Computed values

According to r2SCAN+rVV10, Y₃TlSe₅ (P2₁/m, no. 11) has a calculated band gap of 1.7 eV.
At the TASK level, Zn₂RaLi₂O₄ (C2/m, no. 12) shows a calculated excess of the least direct gap over the band gap in TASK of 0.00 eV.
At the r2SCAN+rVV10 level, Cs₂AsCl₅ (Cmcm, no. 63) shows a density of 3.16 g/cm³ and a cohesive energy of 3.07 eV/atom.
At the GGA-PBE level, TiPdIn (P63/mmc) shows a calculated band gap of 0.0 eV.
According to HSE, Na₂SiSe₃ (C2/m, no. 12) has a calculated least direct gap of 2.68 eV.
According to r²SCAN, PbTl₂Na₂ (P4₁2₁2, no. 92) has a net magnetic moment of 0.0 μB per atom.
At the GGA-PBE level, PtSrSi₃ (I4mm, no. 107) shows a net magnetic moment of 0.0 μB per atom.
At the r2SCAN+U level, Rb2CeF6 (Fm-3m) shows a formation energy of -3.5 eV per atom.
According to GGA-PBE, AlFeCo₂ (Fm-3m, no. 225) has a density of 7.20 g/cm³, an energy above competing phases of -29 meV/atom, a cohesive energy of 4.95 eV/atom and a states at Fermi level of 0.24 per eV per atom.
At the r2SCAN+U level, CrPdRbF₆ (P4₂/mmc, no. 131) shows a volume of 15 Å³ per atom.
At the GGA-PBE level, AuPtMg₄ (I4/mcm, no. 140) shows a net magnetic moment of 0.0 μB per atom.
According to r²SCAN, Co₂MoB₄ (Immm, no. 71) has a net magnetic moment of 0.0 μB per atom.
At the GGA-PBE level, Ir₆Mg₂B (Fm-3m, no. 225) shows a net magnetic moment of 0.0 μB per atom.
According to r2SCAN+rVV10, ordered TiSe₀.₆S₁.₄ (Cm, no. 8) has a net magnetic moment of 0.0 μB per atom.
According to r²SCAN, Mn3ZnGa (I4mm) has a density of 7.01 g/cm³, an energy above competing phases of 30 meV/atom, a cohesive energy of 2.92 eV/atom and a states at Fermi level of 0.35 per eV per atom.
According to r2SCAN+U, Y3Al3Cr2O12 (Ia-3d) has a density of 4.78 g/cm³ and an energy above competing phases of -6 meV/atom.